Computed values

WC predicts that the (001) facet of cubic cobalt (Co) [No. 225] (10.4 Å thick layer) has a density of states within about 0.2 eV of the Fermi level of 1.125 states/eV per atom, a spin polarisation near the Fermi level of -73.32 % and a largest spin moment on one atom of 1.851 μB.
GGA-PBE predicts that the (010) monoclinic RuCo5Ni surface [No. 8] (3.8 Å thick layer) has a net magnetic moment of 1.6 μB/atom.